First-principles data

Formula, Symmetry, Case, Method, Remark, Result
L12 Ni₃Si, -, -1% equibiaxial strain in (110), GFN1-xTB (tight binding), -, strain energy E_s 0.223 meV per atom; mean in-plane normal stress in the tension-positive convention -0.732 GPa
anatase TiO2, I41/amd, +0.75% shear strain between [001] and [110], MACE-MPA-0 (machine-learned potential), -, strain energy E_s 0.110 meV per atom; shear stress 0.404 GPa
Ag2CdGeSe3Te, Cm, -1% uniaxial strain along [100], MACE-MPA-0+D3(BJ) (machine-learned potential), -, strain energy E_s 0.277 meV per atom; applied uniaxial stress (σ > 0 for tension) -0.321 GPa
BCu₂Pd₆, "Fm3̄m, No. 225", +1% equibiaxial strain in (001), MACE-MPA-0 (machine-learned potential), -, strain energy E_s 1.321 meV per atom; mean in-plane normal stress in the tension-positive convention 1.442 GPa
Ga4Al4TeSe7, P3m1, "+1.5% biaxial strain in the (0001) plane, other dimensions held", r²SCAN+D3(BJ), -, strain energy E_s 4.179 meV per atom; mean in-plane normal stress in the tension-positive convention 1.786 GPa
scheelite-type O₄PbW, "I4₁/a, No. 88", +0.5% uniaxial deformation along [001], SevenNet-l3i5 (machine-learned potential), -, strain energy E_s 0.070 meV per atom; applied uniaxial stress (σ > 0 for tension) 0.281 GPa
BN, "F4̄3m, No. 216", +1% equibiaxial strain in (111), GGA-PBEsol, -, strain energy E_s 3.628 meV per atom; mean in-plane normal stress in the tension-positive convention 10.19 GPa
F₆Li₂Sn, "P321, No. 150", -1% equibiaxial strain in (101̄0), GGA-PBEsol, doubtful: the cell isn't fully relaxed, strain energy E_s 0.591 meV per atom; mean in-plane normal stress in the tension-positive convention -0.542 GPa